Calculated properties

Within r2SCAN+SOC, cubic LiRhIn2 [Fm-3m, no. 225] (remark: not checked against measurements) is found to have a squared Drude plasma energy of 49.7 eV².
Within HSE06-D3//r2SCAN+rVV10, N2O adsorbed on Cl-terminated Si(100)-(2×1) with one Cl per dimer atom (molecular adsorbate, areal density 0.85 nm⁻²) (remark: not checked against measurements; at best metastable, as a reacted form is lower in r2SCAN+rVV10) is found to have an adsorption energy (negative if bound) of -0.15 eV.
interstitial N at the metastable form of the Σ5 (310)[001] symmetric tilt grain boundary in θ-CuAl2 (solute coverage of one atom per 0.91 nm²) was studied in DFT (r2SCAN) (remark: not checked against measurements; a lower structure may exist), where its Rice-Wang change in the work of separation per solute atom (negative if embrittling) (solute left where the cleavage finds it) equals 0.98 eV, its change in the work of separation per area (solute left where the cleavage finds it) equals 0.17 J/m² and its free-surface segregation energy from an interstitial site in bulk CuAl2 (negative if bound) (solute left where the cleavage finds it) equals 0.46 eV.
As on Dy's site in Dy2O3 [Ia-3] (on the 8a site with 6 O neighbours at a mean 2.28 Å) was studied in DD-RSH-CAM, where its highest stable charge equals 2 e and its lowest stable charge equals -2 e.
Within DD-PBE0 on HSE06 geometries, the Al_{Si} defect in quartz (silicon dioxide) [P3221, no. 154] (defect charge 0, electron spin 1/2, point symmetry ~C1) (remark: HSE06, which gave the structure, may spread the hole too far) is found to have a net spin on all the Al atoms of -0.01 electrons, a net spin on all the O atoms of 1.02 electrons and a net spin on all the Si atoms of -0.01 electrons.
monoclinic ZrO2, space group P21/c, with Al on 6.25% and Ta on 6.25% of cation sites (no applied stress, one SQS realization with cell contents Zr28Al2Ta2O64) was studied in DFT (PBEsol) (remark: not checked against measurements), where its mean optical permittivity equals 5.27.
Rh on Si's site in beta-Si3N4 [P63/m] (net spin 3 μB at charge -2 and 2 μB at charge -3, in a metastable form at charge -3) was studied in HSE06 + one-dimensional multiphonon theory (remark: one charge is never the lowest (negative U); from an extrapolated curve; the repulsion is overstated; such values missed their lab check badly, and real capture can be far faster), where its direct multiphonon capture cross-section at 300 K (electron capture at charge -2) equals 5.8e-21 cm², its direct multiphonon capture cross-section at 150 K (electron capture at charge -2) equals 1.8e-22 cm², its direct multiphonon capture cross-section at 450 K (electron capture at charge -2) equals 2.9e-20 cm², its direct multiphonon capture coefficient at 300 K (electron capture at charge -2) equals 8e-14 cm³/s and its activation energy of the capture cross-section near 300 K (electron capture at charge -2) equals 0.11 eV.
gaseous Si(nPr)(OMe)⁺ (doublet, cation of: methoxo(propyl)silicon) was studied in ωB97X-D3(BJ), where its Hirshfeld charge on the Si atom equals 0.64 e, its Hirshfeld charge on the propyl ligand equals 0.29 e, its Hirshfeld charge on the methoxo ligand equals 0.07 e, its Hirshfeld spin population on the Si atom equals 0.64, its Hirshfeld spin population on the propyl ligand equals 0.26 and its Hirshfeld spin population on the methoxo ligand equals 0.11.